Simulation summary

formula; case; method; remark; formation energy of the initial state from the neutral site and gas-phase HF [eV]
regular Si-N bond near the nitridated SiO2/4H-SiC interface on either polar face of 4H-SiC; 0.3 Å into the amorphous SiO2 from interface 1, the Si face, (0001), of 4H-SiC against nitrided SiO2, total charge 0, reaction: Si-N + HF → Si-F + H-N; RPBE; "one path at one site in one model; an end point may not be fully relaxed; the path dips below its start; not checked against measurements"; 1.24